Calculated properties

With r²SCAN on HSE06 geometries, we obtain for a nitrogen-on-oxygen substitution complexed with a nitrogen-on-oxygen substitution in magnesium oxide [Fm-3m, No. 225] (charge -1, spin 1/2, about D2h symmetry, nucleus: Mg with 1 N at 2.09 Å and 5 O at 2.12 to 2.14 Å, 2.09 Å from the atom with the most spin, mean of 4 alike) (remark: the isotropic part lacks core polarization) an isotropic ²⁵Mg hyperfine coupling a of 2.13 MHz and an axial ²⁵Mg hyperfine coupling b (A∥ = a + 2b) of -0.10 MHz.